Computed values

Within SCAN+rVV10, ZnHg3S4 (P-43m) is found to have an energy of mixing from ZnS and HgS in the F-43m structure of 11.29 meV/atom.

Within SCAN+rVV10, ZnHgS2 (P-4m2) is found to have an energy of mixing from ZnS and HgS in the F-43m structure of 16.52 meV/atom.

Within PET-OMat-S (machine-learned potential), Hg1 S4 Zn3 (P-43m) is found to have an energy of mixing from ZnS and HgS in the F-43m structure of 17.48 meV/atom.